{"compound": "methylated amorphous SiO2 (a model of SiOCH), with 2.8 Si-CH3 and 1.4 OH per nm²", "system": "reaction O-H* + Co(iPr-amd)2 → O-Co(iPr-amd)* + HiPr-amd (Co(iPr-amd)2 = bis(N,N'-diisopropylacetamidinato)cobalt), 1.45 nm² cell", "method": "optB88-vdW//r²SCAN+rVV10", "remark": "not checked against measurements; one patch of a glass that a learned potential made; the slab may have a lower form", "energy of the adsorbed products relative to the separated reactants [eV]": -1.99, "E(separated products) − E(separated reactants) [eV]": -0.70, "E_des of the gaseous product [eV]": 1.30}